bixbyite In2O3 [Ia-3, #206], substitutional N impurity at the O site paired with a substitutional Ti impurity at the In site, charge +3, spin 1/2, on the In site with 6 O at a mean 2.19 Å, about C1 symmetry, nucleus: Ti with 5 O at 1.94 to 2.00 Å and 1 N at 1.97 Å, part of the defect, 1.97 Å from the atom with the most spin
functional: DD-PBE0 on HSE06 geometries
site spin magnetisation (Voronoi-cell integration): -0.023 electrons

the reaction SiBr2N(CH3)2* → N(CH3)2* + SiBr2* on Si/Ti-terminated C54-TiSi2(131) (axes a < b < c)
functional: harmonic transition-state theory on r2SCAN+rVV10//rev-vdW-DF2
remark: the same calculation in rev-vdW-DF2 missed its lab check on barriers; a bond is so stretched that an adsorbate may be little more than its pieces; only an estimate, as no saddle converged; a reactant or product has no intact minimum; further bonds break past the saddle
log10 k_fwd (s⁻¹) at 200 °C: 3.7
log10 k_fwd (s⁻¹) at 300 °C: 5.2
log10 k_fwd (s⁻¹) at 400 °C: 6.4